Simulation summary

At the rev-vdW-DF2 level, the elementary step Hf(N(CH3)2)4(NH2)* → Hf(N(CH3)2)4* + NH2* on the Hf/N-terminated HfN(100) surface shows a hafnium-nitrogen distance in the activated complex (bond being broken) of 3.63 Å, a TS imaginary mode frequency with a frozen slab (absolute value) of 11 cm⁻¹, a net QTAIM charge on the adsorbate in the transition state of -1.22 e and a zero-point vibrational energy correction to the forward reaction barrier of -0.04 eV.